* H₂O adsorbed on a bare In₀.₅Ga₀.₅As(110) slab, coverage 0.69 per nm², intact: r2SCAN+rVV10 (remark: the alloy is an ordered stand-in) shortest O-Ga bond length between adsorbate and surface 2.14 angstrom, largest Δd(O-H) on adsorption 0.021 angstrom
* OH adsorbate on the (010) face of fluorinated β-Ga₂O₃, 2.9 terminal F/nm² and 8.7 bridging F/nm², coverage 0.73 per nm², intact: r2SCAN+rVV10 (remark: the surface is metastable, as it has a lower form) shortest O-Ga bond length between adsorbate and surface 1.98 angstrom, length of the shortest O-H···F H-bond, measured from the adsorbate H atom to the acceptor 1.49 angstrom, largest Δd(O-H) on adsorption 0.052 angstrom
* O₃ on am-InGaZnO₄ with a surface OH concentration of 6.9×10¹⁴ cm⁻², coverage 0.86 per nm², intact: r2SCAN+rVV10 (remark: one small patch, and a learned potential made the glass; the surface is metastable, as it has a lower form; a bond of the surface opens) shortest O-Ga bond length between adsorbate and surface 1.86 angstrom, shortest O(ads)–O(surf) bond 1.49 angstrom, largest change in O-O bond length on adsorption 0.183 angstrom